DFT results

When the etch step H2O2(g) → H2O (near the surface, with no covalent bond to it) + O (on the site's own Si and its neighbour Si), with the surface's Si-Si parted (the first reaction of H2O2 near the Si-Si back bond of (*O)(*Si)(*SiH)SiH; O inserted in one of its back bonds) on Si(100)-(2×1):H with one H on each dimer atom (surface area of 1.18 nm² per cell) is calculated with HSE06-D3(BJ)//r2SCAN+rVV10 with a ωB97M-V cluster correction (remark: not checked against measurements), the initial-state adsorption energy E_ads (negative values indicate binding) is -0.33 eV and the reaction energy from the separated reactants to the product is -5.93 eV. We ran DFT-HSE06 on La replacing Al in the TiN(001) / a-Al₂O₃ / TiN(001) stack with 5.2 O atoms per nm² in excess (interface 2, a-Al₂O₃ side, 8.9 Å from the electrode's surface plane, site bonded to 4 O, 8.6×10¹³ /cm²) (remark: one site in one model; includes another atom's leaving its site; includes a wider rearrangement of the stack; a hybrid's energy for a metal is a doubtful reference; not checked against measurements) and found that its formation energy at the electrode's Fermi level (against double hcp La and fcc Al) is -0.63 eV. When the C–Ni pair (neutral atoms, isolated) (lowest electronic state found, classical scattering, repulsive part of the potential, C projectile on a stationary Ni target, lab-frame energy) is calculated with scalar-relativistic r2SCAN (remark: not checked against measurements), the nuclear contribution to the stopping cross section at 120 eV is 60.3 eV Å², the nuclear contribution to the stopping cross section at 361 eV is 108 eV Å², the nuclear contribution to the stopping cross section at 1205 eV is 172 eV Å² and the nuclear contribution to the stopping cross section at 3614 eV is 213 eV Å². We ran harmonic transition-state theory on rev-vdW-DF2 on the step in which adsorbed NH₃ and adsorbed I react to give adsorbed NH₂ and adsorbed HI on Cu(111) (remark: this method missed its lab check on barriers; only an estimate, as no saddle converged) and found that its lg(k_f/s⁻¹) at 200 °C, site-normalised, unit coverages is -8.8, its lg(k_f/s⁻¹) at 300 °C, site-normalised, unit coverages is -5.0, its lg(k_f/s⁻¹) at 400 °C, site-normalised, unit coverages is -2.4 and its log10 of the site-normalized backward rate constant in s⁻¹ at unit coverages, 300 °C is 12.3. When SiHN(C(CH₃)(NCH(CH₃)₂))(CH(CH₃)₂)* → iPr-amd* + SiH* on the Ni/Si-terminated NiSi(111) surface (iPr-amd: N,N'-diisopropylacetamidinate) is calculated with RPBE//rev-vdW-DF2 (remark: the surface itself rearranges; the saddle has no imaginary mode on a rigid slab), the activation energy (E_a) relative to the adsorbed reactant state is 0.67 eV. We ran rev-vdW-DF2 on r2SCAN+rVV10 geometries on one CO molecule in non-crystalline SiC hydrogenated to 42 at.% H (cell formula Si₄₀C₄₄H₆₀) (permeation bottleneck of one glass cell, within a ring comprising 9 silicon and 9 carbon atoms, nearest atom of the undisturbed matrix 1.53 Å from the centre, shortest contact 1.86 Å, C to H) (remark: not checked against measurements; the glass is a bond-switching model; for the intact gas, which may also react with the glass; a lower path may be missing) and found that its energy barrier for permeation from the gas phase to the highest saddle point on the most favourable path through the glass is 1.90 eV and its energy barrier for diffusion along the easiest path through the glass (highest point minus lowest-energy site) is 1.87 eV. We ran r2SCAN+rVV10 on an antiparallel bilayer of CdBr2 on InSe with its upper layer shifted 1/6 of the cell's long diagonal from AbbA AcB stacking (sites lettered from the bottom, anions in capitals, strained to a common lattice, AbbA BaC is at 1/3) (remark: not checked against measurements) and found that its relative energy ΔE referenced to AbbA BaC stacking is 46.01 meV per unit cell, its vdW gap d_vdW (atomic plane to atomic plane) is 3.587 Å and its electrostatic potential difference (vacuum above minus vacuum below) is 37.7 mV. When a C atom (in C5H9O2; bonded to H, O and 2 C) of reacted acetylacetone (enol) (turned into C5H9O2 (with H from the slab, on Si)) on (2×1)-reconstructed Si₀.₅Ge₀.₅(100) with each dimer atom capped by a single H (coverage = 0.82/nm2) is calculated with PBEsol ΔSCF on r2SCAN+rVV10 geometries (remark: not checked against measurements; one random arrangement of the alloy; other products may be lower), the C 1s core-level shift relative to C bonded to O and 2 C in gas-phase Hacac (heavy-atom neighbors at 1.31, 1.38 and 1.49 Å) is -1.94 eV. We ran RPBE//rev-vdW-DF2 on CH₂COH* dissociation to CHCOH* + H* at the (111) surface of rhodium and found that its activation energy (E_a) relative to the adsorbed reactant state is 0.32 eV. We ran HSE06 ΔSCF on r2SCAN+rVV10 geometries on a surface Hf atom (bonded to 6 O, and to Cl of the adsorbate; 1.9 Å below the adsorbate-free surface's top heavy atom) beside intact adsorbed HCl on hydroxylated monoclinic HfO2(-111), with 2.3 terminal OH and 2.3 bridging OH per nm² (coverage 0.76 per nm²) (remark: its lab check passed, but had no case like this; its calibration, in a metal, may not carry over; at best metastable, as a reacted form is lower; less sure for a transition metal in a compound) and found that its BE(Hf 4f7/2) relative to E_vac of the surface prior to adsorption (single-line experimental calibration) is 21.55 eV. We ran r2SCAN on r2SCAN+rVV10 geometries on the adsorbed product of the step (O)2Hf(NEtMe)2* + H2O → (O)2Hf(NEtMe)(OH)* + HNEtMe (earlier: Hf(NEtMe)4 binds at O-H and loses NEtMe as HNEtMe, then the grafted group loses NEtMe as HNEtMe to another O-H) on amorphous SiO₂ surface at a coverage of 4.1 OH per nm² (coverage = 0.69/nm2) (remark: one small patch, and a learned potential made the glass; the surface is metastable, as it has a lower form; the product may have lower forms) and found that its adsorbate-induced VL shift vs. the surface before adsorption is -0.29 eV. When the reaction Ta(N(CH3)2)4(NH)* → Ta(N(CH3)2)4* + NH* on N-terminated ε-TaN(10-11) is calculated with r2SCAN+rVV10//rev-vdW-DF2 (remark: the same calculation in rev-vdW-DF2 missed its lab check; no saddle was found on the path), the maximum energy along the proposed reaction path, relative to the adsorbed reactant is 0.52 eV. We ran DFT-r2SCAN on V_O in a-In-Ga-Zn-O (In:Ga:Zn = 1:3:6) (realization no. 4 of the 154-atom cell) (remark: a learned potential made the glass; not checked against measurements; corrected for the glass's own relaxation) and found that its long-range migration barrier from the lowest-energy site, charge state +2 is 1.04 eV. When the Hf_Si defect in beta-Si₃N₄ (neutral defects, 1 × 10²⁰ cm⁻³, directionally averaged) is calculated with HSE06 (partly with r2SCAN force constants) + T-matrix and Boltzmann transport (remark: the same calculation in r2SCAN missed its lab check; this method makes the pure crystal's conductivity far too high), the phonon thermal conductivity at 300 K with the defect's mass mismatch but unchanged force constants is 69.1 W/(m·K) and the LTC at 300 K with the defect modelled solely by changes in interatomic force constants is 96.9 W/(m·K). We ran DFT-r2SCAN on the (Gaᵢ–In_Ga) defect complex in beta-Ga₂O₃ (charge +1, on the Ga site with 6 O at 1.94 to 2.07 Å, atom: O with 3 Ga at 1.86 to 2.04 Å and 1 In at 2.20 Å, 2.0 Å from the defect) and found that its O Bader charge q (ground state) is -1.30 e and its defect-induced change in the Bader charge on oxygen is 0.01 e. When Gd-doped tetragonal (P42/nmc) Hf₀.₅Zr₀.₅O₂ with Gd on 6.25% of cation sites and compensating vacancies on 1.56% of O sites (epitaxially strained to the (111) plane of the polar phase at +2% biaxial strain, in its own lowest-energy orientation, single Hf₁₅Zr₁₅Gd₂O₆₃ SQS) is calculated with r2SCAN+rVV10 (remark: the tetragonal cell is distorted, and is tetragonal only on average), the Bader charge of Gd (average) is 2.22 e, the Bader charge of Hf (average) is 2.72 e, the Bader charge of Zr (average) is 2.70 e and the Bader charge of O (average) is -1.36 e. We ran DFT-r2SCAN on V_Al migration along the CsCl-type RuAl Σ3(112)[11̄0] STGB (remark: not checked against measurements; not relaxed in its magnetic state) and found that its diffusion barrier along [111̄] is 3.32 eV, its migration barrier along the easiest direction, referenced to bulk is 0.42 eV and its migration barrier in the easiest direction minus the bulk's, plus the segregation energy is -0.76 eV. We ran ωB97X-D3(BJ) on gaseous SiF3(OtBu)⁻ (doublet, in loosely held pieces, anion of: (tert-butoxy)trifluorosilane) and found that its Hirshfeld charge on Si is 0.45 e, its Hirshfeld charge q(F) per atom is -0.24 e, its unpaired spin population on silicon from Hirshfeld analysis is 0.01 and its Hirshfeld spin population on each F atom is 0.00. When zb-Al₀.₇₅Sc₀.₂₅N:In with In on 8.33% of cation sites (0 GPa, Al₃₂Sc₁₂In₄N₄₈ quasirandom supercell, single configuration) is calculated with DFT-PBEsol (remark: not checked against measurements), the lattice constant a is 4.542 Å. When an ordered monolayer of the thiol C8H18S (R-SH → RS* + ½ H2, R = octyl) on bare Ir(111) (4.49 molecules per nm², 2 per cell) is calculated with BEEF-vdW on rev-vdW-DF2 geometries (remark: not checked against measurements; a thicker slab probably binds a little more strongly), the grafting energy per molecule from the vapour onto the ungrafted surface (favourable when negative) is -1.80 eV. When an O atom (bonded to 1 In and 3 Zn; 2.83 Å from the defect) at an O vacancy holding one H (charge +1; as H on metal; the missing O was bonded to 2 In and 2 Zn; nearest metals Zn at 2.0 Å, Zn at 2.1 Å, In at 2.1 Å, In at 2.4 Å and Zn at 3.4 Å) in amorphous In-Zn mixed oxide with a molar In-to-Zn ratio of 1:2 is calculated with DFT-r2SCAN (remark: not checked against measurements; a learned potential made the glass; without the cell's charged background, about 0.2 eV higher per unit of positive charge; with the core hole its sign may differ), the O 1s binding energy shift in the initial-state approximation, relative to the O mean in the pristine film is 0.49 eV and the initial-state ΔBE(O 1s) vs. the same atom without the defect is 0.07 eV. When the reaction [C6H5N]H* + Hf(NMe2)4 → [C6H5N]Hf(NMe2)3* + HNMe2 (Hf(NMe2)4 = tetrakis(dimethylamido)hafnium) at a full inhibitor layer of aniline (bound by aniline → C6H6N* + ½ H2; 2.0 per nm²) on clean cobalt (0001) surface (1.47 nm² supercell, gas pressure 10 Pa) is calculated with transition-state theory on optB88-vdW//r2SCAN+rVV10 (remark: not checked against measurements; an unconfirmed saddle; with estimated vibrations), the log10 of the first-order rate constant for reaction of the adsorbed species, in s⁻¹, at 250 °C is 1.7. We ran DFT-PBEsol on a single Ru adatom on the Mo(110) surface whose outermost layer is one-quarter Zn (remark: the same calculation in r2SCAN+rVV10 missed its lab check on metal adatoms; the added element's arrangement is assumed) and found that its adsorption energy referenced to the isolated gas-phase atom (negative if bound) is -6.972 eV. When the reaction Ru(PhEt)(Et-chd·H)* + H2 → RuH(PhEt)(Et-chd·H)* + H* (with that H on an atom that held the fragment) on Cu2O(100) with 5.6 bridging OH per nm² (a model of copper's native oxide), carrying the product of O-H* + Ru(PhEt)(Et-chd) → O-Ru(PhEt)(Et-chd·H)* (1.43 nm² cell, gas at 10 Pa) is calculated with transition-state theory on r2SCAN+rVV10 (remark: not checked against measurements; a lower path may exist; with estimated vibrations), the log10 of the forward prefactor in s⁻¹ at 250 °C, with the adsorbed state as the initial state is 11.4 and the log10 of the first-order rate constant for reaction of the adsorbed species, in s⁻¹, at 250 °C is -0.8.